First-principles data

| Formula | Case | Functional | Remark | Result |
|---|---|---|---|---|
| pyridine/clean TiC(100) | coverage 0.82 per nm², intact | r2SCAN+rVV10 | this method missed its lab check | binding energy to the surface (negative if bound) -1.05 eV |
| S vacancy near the interface between amorphous HfO₂ and monolayer WS₂, HfO₂ on top | 1.5 Å into the monolayer WS2 from interface 2, total charge +1, reaction: H in the S vacancy → the vacancy + H on a nearby anion | HISS + transition-state theory with a kT/h prefactor | one path at one site in one model; not checked against measurements | common logarithm of the forward rate coefficient in s⁻¹, with zero-point correction, at 125 °C -12.0; common logarithm of the forward rate coefficient in s⁻¹, with zero-point correction, at 400 °C -1.6 |